crystal, symmetry, system, functional, result
GeTa, P213, temperature: 1600, "PET-MAD, by classical dynamics at 300 K", linear thermal expansion at 300 K in dynamics under a universal potential 11.8 10⁻⁶/K
Bi4GeTe7, P-3m1, -, HSE06+D3, volume 31.2 Å³ per atom
alpha-O8P2Sr3 (0001), -, -, "G0W0@r²SCAN, with the vacuum from r²SCAN", electron affinity by G0W0 -2.34 eV; ionisation energy by G0W0 at the most stable face 6.45 eV
Al3TiZr2, P63/mmc, -, r2SCAN, volume 18.4 Å³ per atom
Ca4MgO5, I4, -, r2SCAN, net magnetic moment 0.00 μB per atom
Au3Ba3Zn, C2/m, -, r2SCAN, formation energy -0.69 eV per atom
Ga2SnO4, P-62c, -, HSE06, computed least direct gap 3.47 eV; density 5.12 g/cm³
Ba4OZn (110), Cmcm, -, r2SCAN, work function 2.43 eV
CaLiSi2, Pnma, -, r2SCAN, shear modulus 39 GPa; Young's modulus 92 GPa
Ir2ThY, Fm-3m, -, r2SCAN, density 13.60 g/cm³; energy above competing phases 150 meV/atom; cohesive energy 6.90 eV/atom; states at Fermi level 0.45 per eV per atom
BiCa2CrO6, Cmc21, bands: r2scan, constrained RPA (on r²SCAN's bands without spin), repulsion U in the frontier d bands by constrained RPA 3.8 eV; Hund's coupling J in the frontier d bands by constrained RPA 0.39 eV; ratio U/W of the frontier d bands by constrained RPA 19.69; ratio of the cost of moving an electron between two ions to its orbitals' spread by hopping 14.83
NaNi3O5, Pnma, -, r2SCAN, shear modulus 68 GPa; Young's modulus 175 GPa